Computed values

detailed balance with unit sticking on RPBE//rev-vdW-DF2 run on cyclo-[C(C(CH2)(CH3))CHCHC(CH3)CHCH] on Ru(0001) (remark: the same calculation in rev-vdW-DF2 missed its lab check on binding energies) finished: log10 of the thermal desorption rate constant k_des in s⁻¹ at 200 °C = 7.9, log10 of the thermal desorption rate constant k_des in s⁻¹ at 300 °C = 10.1, log10 of the thermal desorption rate constant k_des in s⁻¹ at 400 °C = 11.6
detailed balance with unit sticking on r²SCAN+rVV10//rev-vdW-DF2 run on MoI3 adsorbed on Si-terminated tetragonal MoSi2(112) (remark: the same calculation in rev-vdW-DF2 missed its lab check on binding energies) finished: log10 of the thermal desorption rate constant k_des in s⁻¹ at 200 °C = -39.0, log10 of the thermal desorption rate constant k_des in s⁻¹ at 300 °C = -29.0, log10 of the thermal desorption rate constant k_des in s⁻¹ at 400 °C = -22.0
detailed balance with unit sticking on optB88-vdW//rev-vdW-DF2 run on Al(MeCp) adsorbed on Al/Sc-terminated Al3Sc(111) (remark: the same calculation in rev-vdW-DF2 missed its lab check on binding energies) finished: log10 of the thermal desorption rate constant k_des in s⁻¹ at 200 °C = -1.7, log10 of the thermal desorption rate constant k_des in s⁻¹ at 300 °C = 1.4, log10 of the thermal desorption rate constant k_des in s⁻¹ at 400 °C = 3.6
detailed balance with unit sticking on rev-vdW-DF2 run on surface-bound CH4 on aluminum-terminated RuAl(100) (remark: this method missed its lab check on binding energies) finished: log10 of the thermal desorption rate constant k_des in s⁻¹ at 200 °C = 11.4, log10 of the thermal desorption rate constant k_des in s⁻¹ at 300 °C = 11.4, log10 of the thermal desorption rate constant k_des in s⁻¹ at 400 °C = 11.4
detailed balance with unit sticking on rev-vdW-DF2 run on HCHO* on Mo(321) (remark: this method missed its lab check on binding energies) finished: log10 of the thermal desorption rate constant k_des in s⁻¹ at 200 °C = -9.2, log10 of the thermal desorption rate constant k_des in s⁻¹ at 300 °C = -4.6, log10 of the thermal desorption rate constant k_des in s⁻¹ at 400 °C = -1.4
detailed balance with unit sticking on optB88-vdW//rev-vdW-DF2 run on N2H4 adsorbed on Pt(111) (remark: the same calculation in rev-vdW-DF2 missed its lab check on binding energies) finished: log10 of the thermal desorption rate constant k_des in s⁻¹ at 200 °C = 1.1, log10 of the thermal desorption rate constant k_des in s⁻¹ at 300 °C = 3.7, log10 of the thermal desorption rate constant k_des in s⁻¹ at 400 °C = 5.5
detailed balance with unit sticking on optB88-vdW//rev-vdW-DF2 run on WCl3* on W(110) (remark: the same calculation in rev-vdW-DF2 missed its lab check on binding energies; some starts fell apart, so it may be short-lived) finished: log10 of the thermal desorption rate constant k_des in s⁻¹ at 200 °C = -41.0, log10 of the thermal desorption rate constant k_des in s⁻¹ at 300 °C = -30.7, log10 of the thermal desorption rate constant k_des in s⁻¹ at 400 °C = -23.5
detailed balance with unit sticking on rev-vdW-DF2 run on CH4* on Cu(111) (remark: this method missed its lab check on binding energies) finished: log10 of the thermal desorption rate constant k_des in s⁻¹ at 200 °C = 11.5, log10 of the thermal desorption rate constant k_des in s⁻¹ at 300 °C = 11.5, log10 of the thermal desorption rate constant k_des in s⁻¹ at 400 °C = 11.5